Computed values

tetragonal Al6 Mo1 Ti1 in P4/mmm, tetragonal by r2SCAN+SOC -> electronic density of states near the Fermi level (within about 0.4 eV) 0.289 states/eV per atom